r2SCAN run on Sr₂Zn₄In₃Ge in P4̄m2 finished: interband contribution to ε2 at 0.5 eV = 76, interband contribution to ε2 at 0.75 eV = 41, interband contribution to ε2 at 1 eV = 23, interband contribution to ε2 at 1.25 eV = 22, interband contribution to ε2 at 1.5 eV = 16, interband contribution to ε2 at 2 eV = 18
r2SCAN run on LiMgPtSb in F4̄3m finished: interband contribution to ε2 at 0.5 eV = 28, interband contribution to ε2 at 0.75 eV = 15, interband contribution to ε2 at 1 eV = 11, interband contribution to ε2 at 1.25 eV = 11, interband contribution to ε2 at 1.5 eV = 14, interband contribution to ε2 at 2 eV = 15
r²SCAN+rVV10 run on SrRhSb in P2₁/c finished: interband contribution to ε2 at 3 eV = 8.6, interband contribution to ε2 at 5 eV = 5.4
r²SCAN+rVV10 run on DyPo in Fm3̄m finished: interband contribution to ε2 at 0.5 eV = 11, interband contribution to ε2 at 0.75 eV = 5.6, interband contribution to ε2 at 1 eV = 4.5, interband contribution to ε2 at 1.25 eV = 3.9, interband contribution to ε2 at 1.5 eV = 4.1, interband contribution to ε2 at 2 eV = 3.5
r²SCAN+rVV10 run on Y₆SnTe₅ in C2/m finished: interband contribution to ε2 at 3 eV = 5.5, interband contribution to ε2 at 5 eV = 8.4
r²SCAN+rVV10 run on Sc₃C₂ in R3̄m finished: interband contribution to ε2 at 0.5 eV = 0.54, interband contribution to ε2 at 0.75 eV = 2.7, interband contribution to ε2 at 1 eV = 8.9, interband contribution to ε2 at 1.25 eV = 9.8, interband contribution to ε2 at 1.5 eV = 11, interband contribution to ε2 at 2 eV = 13
r2SCAN run on Ti₈C₃N₃S₂ in P3̄m1 finished: interband contribution to ε2 at 0.5 eV = 71, interband contribution to ε2 at 0.75 eV = 52, interband contribution to ε2 at 1 eV = 52, interband contribution to ε2 at 1.25 eV = 36, interband contribution to ε2 at 1.5 eV = 27, interband contribution to ε2 at 2 eV = 14
r2SCAN run on La4Pd2O in I4/mmm finished: interband contribution to ε2 at 3 eV = 7.4, interband contribution to ε2 at 5 eV = 6.4
r2SCAN run on Dy₃Ir₃Ga₈ in Immm finished: interband contribution to ε2 at 0.5 eV = 54, interband contribution to ε2 at 0.75 eV = 33, interband contribution to ε2 at 1 eV = 34, interband contribution to ε2 at 1.25 eV = 25, interband contribution to ε2 at 1.5 eV = 20, interband contribution to ε2 at 2 eV = 20
r2SCAN run on TiCoAl in Pnma finished: interband contribution to ε2 at 3 eV = 16, interband contribution to ε2 at 5 eV = 7.2
r2SCAN run on LaPt₄Sn in F4̄3m finished: interband contribution to ε2 at 3 eV = 16, interband contribution to ε2 at 5 eV = 8.6
r2SCAN run on La2MgRh4As3 in P-4m2 finished: interband contribution to ε2 at 0.5 eV = 54, interband contribution to ε2 at 0.75 eV = 35, interband contribution to ε2 at 1 eV = 33, interband contribution to ε2 at 1.25 eV = 22, interband contribution to ε2 at 1.5 eV = 15, interband contribution to ε2 at 2 eV = 16
r2SCAN run on BaSc₂S₃ in P3̄m1 finished: interband contribution to ε2 at 3 eV = 0.68, interband contribution to ε2 at 5 eV = 6.3
r2SCAN run on Y₃Pt₄Sn₄ in Immm finished: interband contribution to ε2 at 0.5 eV = 45, interband contribution to ε2 at 0.75 eV = 34, interband contribution to ε2 at 1 eV = 30, interband contribution to ε2 at 1.25 eV = 27, interband contribution to ε2 at 1.5 eV = 19, interband contribution to ε2 at 2 eV = 14
r2SCAN run on antiperovskite Fe₃SnN finished: interband contribution to ε2 at 3 eV = 12, interband contribution to ε2 at 5 eV = 9.6
r2SCAN run on Ce₆Mg₂₃C in Fm3̄m finished: interband contribution to ε2 at 3 eV = 9.8, interband contribution to ε2 at 5 eV = 2.7
r2SCAN run on Sc₆P₂S₃ in C2/m finished: interband contribution to ε2 at 0.5 eV = 35, interband contribution to ε2 at 0.75 eV = 33, interband contribution to ε2 at 1 eV = 35, interband contribution to ε2 at 1.25 eV = 22, interband contribution to ε2 at 1.5 eV = 16, interband contribution to ε2 at 2 eV = 6.5
r2SCAN run on PdAsTe in P213 finished: interband contribution to ε2 at 3 eV = 18, interband contribution to ε2 at 5 eV = 5.6
r2SCAN run on Sr2Ni3AgSb4 in P-4m2 finished: interband contribution to ε2 at 3 eV = 10, interband contribution to ε2 at 5 eV = 8.0
r2SCAN run on Mg₃ZnGa₂ in Cmmm finished: interband contribution to ε2 at 3 eV = 11, interband contribution to ε2 at 5 eV = 1.9
r2SCAN run on ScZr₂Rh in Immm finished: interband contribution to ε2 at 3 eV = 13, interband contribution to ε2 at 5 eV = 11
r2SCAN run on La₂Pt₄CuP₃ in P4̄m2 finished: interband contribution to ε2 at 0.5 eV = 57, interband contribution to ε2 at 0.75 eV = 26, interband contribution to ε2 at 1 eV = 15, interband contribution to ε2 at 1.25 eV = 20, interband contribution to ε2 at 1.5 eV = 13, interband contribution to ε2 at 2 eV = 16
r2SCAN run on Ca₄Zn₃Ga in R3̄m finished: interband contribution to ε2 at 3 eV = 5.9, interband contribution to ε2 at 5 eV = 5.0
r2SCAN run on Sc₂NiPt₃ in Cmmm finished: interband contribution to ε2 at 0.5 eV = 23, interband contribution to ε2 at 0.75 eV = 24, interband contribution to ε2 at 1 eV = 31, interband contribution to ε2 at 1.25 eV = 27, interband contribution to ε2 at 1.5 eV = 28, interband contribution to ε2 at 2 eV = 26
r2SCAN run on Ti₅Si₂Te₂ in Cmce finished: interband contribution to ε2 at 0.5 eV = 88, interband contribution to ε2 at 0.75 eV = 51, interband contribution to ε2 at 1 eV = 40, interband contribution to ε2 at 1.25 eV = 28, interband contribution to ε2 at 1.5 eV = 21, interband contribution to ε2 at 2 eV = 15
r2SCAN run on SrPd₄Si₂ in P4₂/mnm finished: interband contribution to ε2 at 0.5 eV = 61, interband contribution to ε2 at 0.75 eV = 38, interband contribution to ε2 at 1 eV = 35, interband contribution to ε2 at 1.25 eV = 26, interband contribution to ε2 at 1.5 eV = 30, interband contribution to ε2 at 2 eV = 15
r2SCAN run on Ta4W3Mo4 in C2/m finished: interband contribution to ε2 at 3 eV = 21, interband contribution to ε2 at 5 eV = 19
r2SCAN run on Pt3Cu4 in R-3 finished: interband contribution to ε2 at 3 eV = 10, interband contribution to ε2 at 5 eV = 4.8
r2SCAN run on VPt2Zn in P4/mmm finished: interband contribution to ε2 at 3 eV = 18, interband contribution to ε2 at 5 eV = 9.1
r2SCAN run on V₆Mo₅Sb in Immm finished: interband contribution to ε2 at 3 eV = 26, interband contribution to ε2 at 5 eV = 13
r2SCAN run on CuAl in P6/mmm finished: interband contribution to ε2 at 0.5 eV = 29, interband contribution to ε2 at 0.75 eV = 34, interband contribution to ε2 at 1 eV = 44, interband contribution to ε2 at 1.25 eV = 29, interband contribution to ε2 at 1.5 eV = 24, interband contribution to ε2 at 2 eV = 12
r²SCAN+U run on Li₂Fe₃PtO₈ in R3̄m finished: interband contribution to ε2 at 0.5 eV = 8.6, interband contribution to ε2 at 0.75 eV = 3.3, interband contribution to ε2 at 1 eV = 2.1, interband contribution to ε2 at 1.25 eV = 0.86, interband contribution to ε2 at 1.5 eV = 0.44, interband contribution to ε2 at 2 eV = 1.1